First-principles data

r²SCAN+rVV10 gives cubic C(110) with a Cr(110) overlayer a shortest distance across the interface of 2.06 Å. r2SCAN meta-GGA gives W2VTi (space group Fm-3m) a calculated E_g of 0.00 eV. HSE06 + SOC gives the interface of In0.625Al0.0625Ga0.3125As with In0.5Al0.5As0.0625P0.9375, coherently strained to (001)-oriented InP a valence-band offset (In0.625Al0.0625Ga0.3125As minus In0.5Al0.5As0.0625P0.9375) of 0.505 eV and a calculated band gap of In0.625Al0.0625Ga0.3125As of 0.630 eV. r²SCAN+rVV10 with HSE06 band edges predicts that Pnma SrHfO3(010) on F-43m GaAs(100), fit 2 has a valence-band offset (SrHfO3 minus GaAs) of -2.72 eV and a conduction-band offset (SrHfO3 minus GaAs) of 1.72 eV. r²SCAN+rVV10 gives MoP(10-10) with a Ta(110) overlayer a work per unit area to separate the interface into two free surfaces of 4.93 J m⁻², a shortest distance across the interface of 2.38 Å and a Φ(Ta) − Φ(MoP) of -0.430 eV. r²SCAN+rVV10 gives Er2RuIr (space group Fm-3m) (partner: Cu(001)) an interfacial adhesion work W_adh with Cu(001) at the r²SCAN+rVV10 level of 3.20 J m⁻² and a r2SCAN+rVV10 wetting ratio with Cu(001) of 0.78. r2SCAN meta-GGA gives ZrSc3O (space group P4/mmm) a B_0 of 85 GPa. r²SCAN+rVV10 predicts that P63/mmc BN(0001) on C2/c Nb2O5(001) has a work per unit area to separate the interface into two free surfaces of 0.243 J m⁻², a shortest distance across the interface of 2.66 Å and an interface dipole Δ of -0.124 eV.